Calculated properties

When LaAl2Ge2 [P-3m1] is calculated with r2SCAN, the formation energy is -0.55 eV per atom. We ran r2SCAN on PbNd4Te3 [Cmmm, No. 65] and found that its formation energy is -1.51 eV per atom. When La4Pt2Bi [Cmcm, No. 63] is calculated with r2SCAN, the formation energy is -1.10 eV per atom. We ran r2SCAN on Sr2Rh3As3 [Immm, No. 71] and found that its formation energy is -0.89 eV per atom. We ran r2SCAN on YPd2P2 [I4/mmm, No. 139] and found that its formation energy is -1.01 eV per atom. When Sc3ZnN [Pm-3m, No. 221] is calculated with r2SCAN, the formation energy is -1.10 eV per atom. We ran r2SCAN on HfP4O12 [Pbcn] and found that its formation energy is -2.55 eV per atom. When Mn4Fe3Al [P4mm, No. 99] is calculated with r2SCAN, the formation energy is -0.04 eV per atom. We ran r2SCAN on Sr2PdO3 [Immm, No. 71] and found that its formation energy is -2.29 eV per atom. We ran r2SCAN on Ni4Cu3 [R-3m, No. 166] and found that its formation energy is 0.02 eV per atom. We ran r2SCAN on Ag4SiO4 [P42/n, No. 86] and found that its formation energy is -1.11 eV per atom. When WNi3 [Pmmn, No. 59] is calculated with PBEsol, the formation energy is -0.14 eV per atom. When Y2InS [P63/mmc] is calculated with r2SCAN, the formation energy is -1.41 eV per atom. We ran r2SCAN on MnFeSi2 [Immm] and found that its formation energy is -0.23 eV per atom. When Hg7Cd24GaSe32 [P-43m, No. 215] is calculated with r2SCAN+rVV10, the formation energy is -0.60 eV per atom. When Ge3Se4 [R-3m, No. 166] is calculated with r2SCAN+rVV10, the formation energy is -0.20 eV per atom.